1. a-C:H (36 at.% H, C96H54), reaction C=C + HBr → C(Br)-CH of one molecule with one C=C bond, at one 1.34 Å bond picked for a low transition state, with the attacked C bonded to 3 C, and the double bond's other C to 1 H and 2 C at angles of 119° and 126° to the bond: rev-vdW-DF2 on r2SCAN+rVV10 geometries (remark: barely checked against measurements; the glass is a bond-switching model; probably about 0.2 eV too low, to judge by coupled cluster on molecules) ΔE‡ (relative to the separated gas molecule and glass) 0.51 eV
2. low-density amorphous InGaZnO4 (5.53 g/cm³), Ga atom (with a share of the trapped electrons; neighbours O at 1.87, 1.87 and 2.04 Å; nearest metal Zn at 2.40 Å; 1.45 Å from the defect) at an O vacancy with one H 2.7 Å away (charge -1; as H on metal; the missing O was bonded to 1 Ga and 2 Zn; the metals nearest to the vacant site are Ga at 1.4 Å, Zn at 1.8 Å, Ga at 2.9 Å, Zn at 3.4 Å and Ga at 3.7 Å): r2SCAN ΔSCF (remark: not checked against measurements; a learned potential made the glass; metals trap two of the electrons, and in HSE06 such forms are almost never as stable as charge +1; without the cell's charged background, about 0.2 eV higher per unit of positive charge) Ga 2p core-level binding energy shift relative to the Ga average in the defect-free film -0.80 eV
3. gas-phase dissociation Pt(CO)3(py)⁺ → Pt(CO)3⁺ + pyridine, py: pyridine: ωB97M-V//ωB97X-D3(BJ) (remark: not checked against measurements) reaction energy for dissociation at 0 K 1.69 eV
4. GeO2/Ge(001) (model 2), Ge atom (bonded to 1 F at 1.73 Å, 2 O at 1.75 Å and 1 Ge at 2.43 Å; bonded to the added F; 0.9 Å into the amorphous GeO2 from the interface) at a Ge dangling bond (backed by two O and one Ge) with added F (charge 0; 1.7 Å into the amorphous GeO2 from the interface) in a stack: HSE06 ΔSCF (remark: atoms' shifts narrowly missed their lab check; one small model of the interface; includes this model's interface dipole) BE(Ge 2p) − mean BE(Ge 2p inside defect-free Ge) 1.29 eV
5. a-InGaZnO (In:Ga:Zn = 2:1:3), Ga atom (bonded to 4 O; 2.69 Å from the defect) at interstitial H (charge -1; as a hydroxyl; nearest metals Zn at 2.3 Å, Zn at 2.4 Å, Ga at 2.7 Å, Zn at 2.9 Å and Ga at 3.0 Å): DFT (r2SCAN) (remark: such values missed their lab check; a learned potential made the glass; it may ionize in a larger cell; metals trap two of the electrons, and in HSE06 such forms are almost never as stable as charge +1) nuclear quadrupole coupling constant C_Q of ⁷¹Ga 18.3 MHz, η (EFG) 0.46
6. corundum (alumina), C_Al-Vac_O, net spin moment: 1 μB for charge 0, 2 μB for charge -1: hybrid DFT (HSE06) (remark: it has rearranged away from the named sites; one charge is never the lowest (negative U); the same atoms are lower as another defect) ΔQ in the one-dimensional configuration coordinate diagram (0/-1) 3.63 amu^½ Å, maximum atomic displacement between charge states 0 and -1 0.70 angstrom
7. vanadium disilicide (space group No. 180), N_i, lowest-energy site, N coordinated by 2 Si and 3 V, N from NH3 with H2 as by-product: PBEsol on rescaled r2SCAN geometries (remark: not checked against measurements) solution energy E_sol excluding zero-point energy 2.83 eV, energy of solution corrected for zero-point vibrations using r2SCAN frequencies 2.44 eV
8. GaN with dual cation substitution by Li (2.08%) and Ti (4.17%) in the layered-hexagonal (h-BN-type) phase, layers held planar, zero stress, one Ga45Ti2LiN48 special quasirandom structure (SQS): r2SCAN+rVV10 (remark: not checked against measurements) cell length a 3.307 angstrom, c 4.682 angstrom